Compound	Case	Functional	Remark	Passivation reaction energy (negative if exothermic) exchanging atoms with orthorhombic S8 and H2 molecules (Fermi level at mid-gap of Si) [eV]	Energy of the passivation reaction consuming H₂S and liberating 1/2 H₂, for a Fermi level in the middle of the Si gap (negative values exothermic) [eV]
a Si dangling bond (backed by two Si and one O) with added SH near the interface of HfO2/SiO2 on Si(001)	0.5 Å into the Si from interface 4, the lower (001) face of Si against SiO2	r²SCAN	one site in one model; the site was built around H, so may be tight; a lower structure may be missing; its depth differs with its charge; not checked against measurements	-2.12	-1.84